AuAlSn (space group C2/m, monoclinic) was studied in DFT-r2SCAN, where its perceptual lightness L* equals 89, its CIE 1976 a* coordinate equals -1, its b* coordinate in CIELAB colour space equals 1 and its CIE 1976 a,b chroma equals 1.